Calculated properties

Compound & Symmetry & Case & Theory & Result \\
\hline
Ta2Pb intermetallic & I4/mmm, tetragonal & -3.6% biaxial strain in the (110) plane, other dimensions held & TM & DOS within ~0.2 eV of EF 0.386 states/eV per atom; Fermi velocity averaged over the Fermi surface 5.248 10⁵ m/s; energy relative to the unstrained structure 71.52 meV per atom; average of the two in-plane principal stresses (tension taken as positive) -18.02 GPa \\
YLaPdCu intermetallic & F-43m, cubic & - & WC & DOS within ~0.2 eV of EF 0.777 states/eV per atom; Fermi velocity averaged over the Fermi surface 4.283 10⁵ m/s \\